Calculated properties

[rev-vdW-DF2] (111) face of bare copper, ordered monolayer of the alkyne C14H26 (R-C≡CH → RCC* + ½ H2, R = dodecyl), 5.21 molecules/nm², 2 per cell (remark: not checked against measurements): reaction energy per molecule relative to the uncoated surface and gas-phase molecules (negative = favorable) = -1.60 eV, areal reaction energy ΔE/A (uncoated surface and gas as reference, ΔE < 0 favorable) = -8.3 eV/nm², Φ_bare = 5.07 eV